First-principles data

- β-gallium(III) oxide, Be–Cl defect pair (Be(Ga)–Cl(O)), lowest formation energy configuration for each q: HSE (remark: the supercell may bias an open shell's anisotropy; a charge isn't stable at this strain; not checked against measurements) E_form(ε_biax = -2%) − E_form(ε_biax = 0), (001) plane, q = +1, EF = EV 37 meV
- monoclinic ZrO2 in P21/c, Sc on Zr's site next to interstitial H, in its lowest form at each charge: HSE (remark: the pair may not be bound; it may have changed its form; not checked against measurements) E_form(ε_biax = -2%) − E_form(ε_biax = 0), (001) plane, q = -2, EF = EV 278 meV